DFT results

CuF6Rh (R-3, No. 148) was studied in r²SCAN, where its electron effective mass equals 2.30 mₑ.
Within r2SCAN+rVV10, Cs3PaSe8 (I-42m) is found to have an electron effective mass of 8.70 mₑ.
Within r²SCAN, 2H-NaS2Ta is found to have an electron effective mass of 0.55 mₑ.
Within r²SCAN, AgMnS4Zr (Imma, No. 74) is found to have an electron effective mass of 1.00 mₑ.
Within r2SCAN+rVV10, AcKSe4Sr2 (P2/m, No. 10) is found to have an electron effective mass of 0.47 mₑ.
Within r²SCAN, tricalcium disilicate (Ima2, No. 46) is found to have an electron effective mass of 0.53 mₑ.
O9V3Y2 (P21, No. 4) was studied in r2SCAN+U, where its electron effective mass equals 8.00 mₑ.
Within r²SCAN, LiNaO6P2 (C2/c, No. 15) is found to have an electron effective mass of 0.55 mₑ.
Within r²SCAN, KGa(SeO3)2 (Pnma) is found to have an electron effective mass of 0.50 mₑ.
Ca2W3O8 (Cm) was studied in r2SCAN+U, where its electron effective mass equals 4.80 mₑ.
Within r2SCAN+rVV10, F4O2Zn2 (C2/m, No. 12) is found to have an electron effective mass of 6.30 mₑ.
Within r2SCAN+rVV10, KNdTe2 (R-3m, No. 166) is found to have an electron effective mass of 0.48 mₑ.
BaO6SbTa (P-31c, No. 163) was studied in r²SCAN, where its electron effective mass equals 0.79 mₑ.
As2Ba6NP (P21/c, No. 14) was studied in r2SCAN+rVV10, where its electron effective mass equals 0.33 mₑ.
Within r²SCAN, CuO6PoRa2 (I4/mmm, No. 139) is found to have an electron effective mass of 0.45 mₑ.
Within r2SCAN+rVV10, AgCl6K5 (C2/m, No. 12) is found to have an electron effective mass of 0.50 mₑ.